r²SCAN+rVV10 predicts that the reaction SiH2Cl2(g) → SiHCl2* + H* (dissociative adsorption; SiHCl2 goes to the Ge atom and H to the Si atom) at the two atoms of one dimer (bare Si and bare Ge) on clean Si0.75Ge0.25(001)-2×1, strained to the lattice of Si (−1.0%) (2.36 nm² cell) (remark: one random arrangement of the alloy) has a transition-state interatomic distance of the Si–Ge bond made in the reaction of 2.95 Å, a transition-state interatomic distance of the H–Si bond made in the reaction of 1.65 Å, a d(Si–H) at the TS (bond cleaved) of 1.65 Å and a lower-bound estimate of the transition structure's imaginary frequency of 136 cm⁻¹.

ωB97M-V//ωB97X-D3(BJ) gives WF3Cl⁺ formation from gas-phase WF3Cl2 (e⁻ + WF3Cl2 → WF3Cl⁺ + Cl + 2e⁻) (remark: not checked against measurements) a 0 K thermochemical threshold energy of 11.94 eV.

LAK on r²SCAN geometries gives an In atom (bonded to 4 O; to 5 O without the defect; 2.65 Å from the defect) at an O vacancy holding two H (charge 0; as two H on metals; the missing O was bonded to 4 In; nearest metals In at 1.9 Å, In at 2.4 Å, In at 2.6 Å, In at 3.5 Å and In at 3.6 Å) in In-Ga-Zn oxide (amorphous, 2:1:1 metal atomic ratio) (remark: such values missed their lab check, which had only other elements; a learned potential made the glass; includes a lasting rearrangement of the glass) a ¹¹⁵In quadrupolar coupling constant C_Q of -224 MHz.

ωB97M-V//r²SCAN+rVV10 predicts that the reaction Mn* + NH3(g) → Mn(NH3)* at a top Mn atom (originally bonded to 5 Cl) on MnCl2(10-14) (1.58 nm² cell) (remark: not checked against measurements) has a ΔE of ligand uptake of -1.08 eV.

ωB97M-V//PBE0-D3(BJ) gives the gas-phase reaction BCl2(OiPr) → BHCl2 + Me2CO (remark: not checked against measurements) an enthalpy of reaction at 298 K of 188.7 kJ mol⁻¹, a Gibbs free energy of reaction at 298 K and 1 bar of 136 kJ mol⁻¹, a Gibbs free energy of reaction at 500 K and 1 bar of 100 kJ mol⁻¹ and a Gibbs free energy of reaction at 700 K and 1 bar of 65 kJ mol⁻¹.

optB86b-vdW on r²SCAN geometries gives silicon diffusion via vacancies in NNb2 in P-31m (on Nb's site, paired with a vacancy of Nb, rich limits set by the pure elements or spontaneous vacancies, ignoring other compounds) (remark: the same calculation in r2SCAN missed its lab check; diffusion in real samples may be far faster) an E_a for diffusion, equilibrium c_v, Nb-rich of 5.36 eV and an E_a for diffusion, equilibrium c_v, N-rich of 3.78 eV.

r²SCAN+rVV10 gives the band of the wag of SiH2 bonded to two Si (one mode per cell) at the reacting site before the step H* + H* → H2(g) (with both atoms from the first of two neighbouring top atoms that aren't dimerised (SiH-H and GeH-H); each site atom also has an outer H) on H-terminated Si(001)-(2×1) (2.4 nm² cell) (remark: not checked against measurements; this method's intensities are noisy on Si and Ge, and weak ones by twofold or more) an out-of-plane IR intensity per cell of 0.2 km/mol.

PBEsol (partly with r²SCAN force constants) + T-matrix and Boltzmann transport gives hydrogen substituting for oxygen in monoclinic HfO2 (threefold O site, charge +1, no free-carrier scattering, 1e20 defects/cm³, averaged over directions) (remark: the same calculation in r2SCAN missed its lab check on dopants that give free carriers; the defect's scattering is probably a little low; the host's anharmonic force constants fit less well than usual) a lattice thermal conductivity κ_L at room temperature including only the force-constant perturbation of the defect of 12.1 W/m·K.

DD-r²SCAN predicts that interstitial H next to interstitial O in InGaZnO4 in P2/m (with its cations ordered, net spin 1 μB at charge 0 and 0 μB at charge -1) (remark: one charge is never the lowest (negative U); the carrier changes its orbital on the way; such barriers missed their lab check, and real ones can be far lower) has a classical electron capture barrier at charge 0 from the configuration coordinate diagram of 0.03 eV, an electron capture barrier from Marcus theory (initial charge state 0) of 0.06 eV and a Marcus-theory energy barrier to hole capture, initial charge -1 of 0.04 eV.

HSE06 ΔSCF on r²SCAN+rVV10 geometries predicts that a surface Al atom (bonded to 3 O, and to Cl of the adsorbate; 0.4 Å above the adsorbate-free surface's top heavy atom; one of 2 alike) beside the adsorbed product of the step HfCl4 → HfCl3* + Cl* on bare alpha-Al2O3 (0001) (coverage 0.73 per nm²) (remark: its lab check passed, but had no case like this; its calibration, in a metal, may not carry over; the product may have lower forms) has an Al 2p3/2 binding energy (referenced to the vacuum level of the adsorbate-free surface, calibrated to one measured line) of 78.66 eV.

r²SCAN molecular dynamics predicts that the recoil ejection of OH from the surface of α-cristobalite SiO2(101) with 4.9 single silanols per nm² (kick along the outward normal to the group OH as a whole, which has 1 O-Si bond to the surface and whose O lies 0.18 Å below the highest atom, 1.63 nm² cell at 0 K, one trajectory after a recoil of 7.357 eV) has an E_kin,⊥(OH) at t = 6.15 fs of 5.58 eV, an E_kin,⊥(OH) at t = 13.55 fs of 3.34 eV, an E_kin,⊥(OH) at t = 22.46 fs of 1.82 eV, an E_kin,⊥(OH) at t = 35.96 fs of 1.00 eV, an E_kin,⊥(OH) at t = 50.96 fs of 0.68 eV and an E_kin,⊥(OH) at t = 70.46 fs of 0.50 eV.

PBEsol predicts that Rh on Mg's site in MgO in Fm-3m (charge +1) has a separation between the rhodium atom and each of its 6 nearest oxygen atoms of 2.07 Å and a harmonic rhodium–oxygen stretch constant for the 6 closest oxygen atoms of 8.4 eV/Å².

ωB97M-V//ωB97X-D3(BJ) predicts that the gas-phase dissociative electron attachment e⁻ + CF3C≡CF → CF3CC⁻ + F (parent molecule: tetrafluoropropyne) (remark: not checked against measurements) has a 0 K thermochemical threshold energy of 1.64 eV.

r2SCAN predicts that the tetragonal P42/nmc phase of Hf0.5Zr0.5O2 with 1.56% of the O sublattice left vacant without charge compensation (clamped to the polar phase's (001) plane at -2% biaxial strain, in its own lowest orientation, one quasi-random Hf16Zr16O63 cell) (remark: not checked against measurements) has an orientationally averaged ε_∞ of 5.09.

HSE06 gives hydrogen in an interstitial position in 3C-CSi in F-43m (3C polytype, charge 0, spin 1/2, about Cs symmetry, nucleus: C with 4 Si at 1.88 to 1.89 Å, 3.56 Å from the atom with the most spin, mean of 3 alike) (remark: this charge is never the stable one; the cell is far too small for this state) a ¹³C isotropic hyperfine parameter a_iso of 22.9 MHz, a b(¹³C) (where A∥ = a + 2b) of 0.08 MHz, a net unpaired spin inside the atomic Voronoi polyhedron of 0.004 electrons and a PAW-sphere s spin population of the atom of 0.003 electrons.

RPBE on rescaled r²SCAN geometries predicts that a free-standing 1.79 nm thick (100) film of NiSi in Pnma (28 atomic layers, both faces Si-terminated and cut 0.87 Å above the next Ni layer) (remark: this method missed its lab check on elements' work functions) has a work function of 4.74 eV.

r²SCAN+rVV10 predicts that a neutral P atom on Si's site in Cl-terminated Si(001)-(2×1) (2.36 nm² cell) (remark: this method missed its lab check) has a segregation energy from the ninth to the sixth atomic layer, negative if favourable of 0.00 eV and a segregation energy from the ninth atomic layer to the top atomic layer, with that site's Cl gone to the gas as ½ Cl2 (negative if favourable) of 1.07 eV.

LDA predicts that wurtzite GaN with Sc on 8.33% of the cation sites ((0001) film at -2% biaxial strain, one quasi-random Ga44Sc4N48 cell, single domain) (remark: not checked against measurements) has a piezoelectric modulus e33 of 0.68 C/m², a piezoelectric modulus e31 of -0.65 C/m², a piezoelectric modulus e15 of -0.43 C/m² and an effective thin-film piezoelectric coefficient e31,f of -0.85 C/m².

LAK on r²SCAN geometries gives an O atom (bonded to 2 In and 2 Ga; 3.22 Å from the defect) at an O vacancy (charge 0; the missing O was bonded to 2 In and 1 Ga; nearest metals In at 1.8 Å, In at 2.3 Å, Ga at 2.6 Å, Ga at 3.0 Å and Ga at 3.3 Å) in In-Ga-Zn oxide (amorphous, 3:2:1 metal atomic ratio) (remark: such values missed their lab check; a learned potential made the glass; it may ionize in a larger cell) a C_Q (e²qQ/h) of ¹⁷O of -2.50 MHz.

rev-vdW-DF2//r²SCAN+rVV10 gives the ligand transfer O* + SOCl2 → O-SOCl* + Cl*, which hands Cl to a top W atom (originally bonded to 5 O) on adsorbate-free m-WO3(001) (1.08 nm² cell) (remark: not checked against measurements; other bonds change too) a reaction energy with the separated reactants as the zero of energy of -0.43 eV.

r²SCAN+rVV10 gives Cd-doped wurtzite ZnO with Cd on 50% of cation sites (stress-free, one quasi-random Zn24Cd24O48 cell) (remark: not checked against measurements; the gap is narrow, which makes responses unsure) a static k value perpendicular to the c-axis at fixed strain of 10.85 and a c-axis static dielectric constant, strain-clamped of 11.67.

r2SCAN gives a Si dangling bond (backed by two N and one O) with added Cl near the interface of Si4O5N2 on Si(001) (4.1 Å into the amorphous Si4O5N2 from interface 1) (remark: one site in one model; the site was built around H, so may be tight; a lower structure may be missing; not checked against measurements) a detachment energy of chlorine as a free atom, with the charge state staying at 0 of 2.48 eV, a BE relative to gas-phase atomic Cl (E_F − E_V = 0 in Si, positive = favorable binding) of 2.48 eV, a binding energy relative to an isolated Cl atom with the Fermi level at Si midgap (positive = bound) of 2.48 eV and an E_bind (isolated Cl atom reference, E_F = E_CBM(Si), > 0 if bound) of 2.48 eV.

LAK on r²SCAN geometries gives 3C-SiC (F-43m) with Sn on 1.56% of the C sites (7.6×10²⁰ cm⁻³) (periodic array of neutral dopants, at the undoped r2SCAN lattice, no spin-orbit coupling) (remark: not checked against measurements) a calculated mean energy of the second-lowest impurity band in the gap (above the valence band edge) of 1.07 eV, a calculated bottom of the second-lowest impurity band in the gap (above the valence band edge) of 0.91 eV, a calculated top of the second-lowest impurity band in the gap (above the valence band edge) of 1.23 eV, a filling of the second-lowest impurity band in the gap of 100 %, a share on Sn of the second-lowest impurity band in the gap of 33 % and a share on Sn's neighbors of the second-lowest impurity band in the gap of 20 %.

CCSD(T)//ωB97X-D3(BJ) gives gas-phase I⁺ formation via e⁻ + CuI → Cu + I⁺ + 2e⁻ (remark: not checked against measurements; includes a large, rough spin-orbit shift) a 0 K thermochemical threshold energy of 13.04 eV.